r²SCAN predicts that a (0 1 0) slab of orthorhombic SrLa₂Al₂O₇ (space group Cmcm) has an ionization potential (IP) of 4.24 eV.
GGA-PBEsol predicts that tetragonal Ti₂NbBi (space group P4/mmm) has a modulus of rigidity (G) of 63 GPa and an E-modulus of 163 GPa.
r2SCAN+rVV10 gives trigonal BaInBi (space group P3m1) a crystallographic density Dx of 6.87 g cm⁻³ and an energy of cohesion of 3.24 eV per atom.
r²SCAN gives tetragonal Ba₂₄Ge₇TaO₄₀ (space group I4̄m2) an E_form of -2.75 eV per atom.
revTPSS predicts that trigonal Co₂GaGe₂ (space group P3̄m1) has a net spin moment of 0.00 μB per atom.
r²SCAN gives triclinic Ti₂Ta₃W (space group P1̄) a crystallographic density Dx of 13.15 g cm⁻³, an energy above the convex hull of competing phases of 35 meV/atom, an energy of cohesion of 6.87 eV per atom and a total density of states (TDOS) at EF of 1.15 per eV per atom.
r²SCAN predicts that a (1 0 0) slab of tetragonal Sr₃CaHf₄O₁₂ (space group P4/mmm) has a specific surface energy of 1.17 J m⁻².
r2SCAN+D4 gives TaSe3 (space group P21/m) a calculated band gap Eg of 0.00 eV. As measured, it has a band gap of 0 eV (a metal, no gap).
r2SCAN+rVV10 gives tetragonal PbSi₃ (space group P4̄m2) (remark: with most of the surface rearranged) an area fraction of {001} facets in the Wulff shape of 3.6 %.
r²SCAN predicts that triclinic Mg₄Al₃Os(HPO₄)₄(PO₄)₄·8H₂O (space group P1) (remark: the magnetic order is undecided) has a net spin moment of 0.01 μB per atom.
r2SCAN+rVV10 gives tetragonal Hg₂SiTe₄ (space group I4̄) a crystallographic density Dx of 6.96 g cm⁻³, an energy above the convex hull of competing phases of -20 meV/atom and an energy of cohesion of 2.48 eV per atom.
HSE gives monoclinic Mg₂NbN₃ (space group C2/m) a calculated smallest valence-to-conduction band separation at the same k-point of 2.17 eV and a calculated band-gap energy (incl. SOC) of 1.76 eV.
r2SCAN+U gives a neutral missing W atom in double perovskite Ca₂NiWO₆ a change in total supercell magnetisation on introducing a vacancy of 0.00 μ_B.
r2SCAN+DMFT at 600 K predicts that monoclinic BiMgCrO₅ (space group P2₁/c) (double counting: following, kelvin: 600) has a relative DMFT spectral weight of the magnetic ions at the poorer gap edge (taken as 0 for no gap or a gap set by a wide band) of 0.00 %.
HSE gives anosovite-type Ta₃N₅ a calculated band gap Eg of 2.26 eV.
r²SCAN predicts that a (0 0 1) slab of orthorhombic BiInO₃ (space group Pna2₁) (remark: may be polar) has a specific surface energy of 0.90 J m⁻².
HSE predicts that cubic NaSr₄B₃N₆ (space group Im3̄m) has a calculated smallest valence-to-conduction band separation at the same k-point of 4.00 eV and a calculated band-gap energy (incl. SOC) of 3.10 eV.
r2SCAN+U, scaled to measurement predicts that monoclinic ZnBe₂S₃ (space group Cc) has a Mn²⁺ emission energy (r2SCAN+U) of 2.10 eV.
HSE gives tetragonal ZrGe₂O₆ (space group P4₂/mnm) a calculated band gap Eg of 4.45 eV.
r2SCAN+rVV10 predicts that HgCd2Te2Se (space group Cmc21) has a net spin moment of 0.00 μB per atom.
r²SCAN predicts that Zn2Co3O8 (space group P4332) has a calculated smallest valence-to-conduction band separation at the same k-point of 0.38 eV.
HSE gives calcite-type AlBO₃ a min[E_CB2(k) − E_CB1(k)] for k near the CBM (HSE06, up to 5 eV) of 0.80 eV.
RPBE predicts that the (10-10) surface of Hf3V2Ge3 (space group P63/mcm) has a nitrogen adsorption energy calculated with the RPBE functional of -1.42 eV.
r²SCAN predicts that monoclinic YNi₉Si₃ (space group C2/m) has a net spin moment of 0.00 μB per atom.
r²SCAN predicts that trigonal CaIr₂O₆ (space group P3̄1m) has an incompressibility of 112 GPa.
r²SCAN gives cubic Ca₄₈Ge₇SiO₆₄ (space group Fm3̄m) a crystallographic density Dx of 3.49 g cm⁻³, an energy above the convex hull of competing phases of 81 meV/atom and an energy of cohesion of 5.59 eV per atom.
r2SCAN+rVV10 gives orthorhombic Rb₂Ag₂HfSe₄ (space group C222) a net spin moment of 0.00 μB per atom.
r2SCAN+U, from the elastic constants gives triclinic Y₁₆Mo₁₅O₄₈Te (space group P1̄) a compressional wave speed in the polycrystal of 6.49 km/s, a vt (polycrystal) of 3.24 km/s and a θD from the elastic constants Cij of 465 K.
r2SCAN+rVV10, without spin-orbit coupling, over all directions gives monoclinic Li₂NbOF₅ (space group Cm) an electron band mass of 11.60 m0.
RPBE predicts that the (111) surface of MgCu4In (space group F-43m) (slab: large) has a hydrogen adsorption energy calculated with the RPBE functional of -0.47 eV.
HSE predicts that triclinic Te₁₇Se₁₂ (space group P1) has a p-type Fermi surface complexity factor calculated with the HSE06 hybrid functional of 1.4, a HSE06 hole effective mass along the lightest direction of 0.43 m0, a largest eigenvalue of the HSE06 hole effective mass tensor of 3.35 m0, a minimum same-k energy spacing between the topmost valence band and the next near the valence band maximum in HSE06 of 0.12 eV, an assured hole Fermi surface complexity factor (HSE06) of 1.4 and an assured valence-band density of states effective mass at the HSE06 level of 1.18 m0.
the RPA on parting layers (on PBEsol's orbitals, with r2SCAN+rVV10's spacing and relaxation) gives orthorhombic Pd(IO₃)₂ (space group Pbca) an exfoliation energy in the random phase approximation of 39.6 meV/Å².